- Co₅Ru₂Si in Pbam, #55: r2SCAN meta-GGA magnetic moment per atom 1.4 Bohr magnetons per atom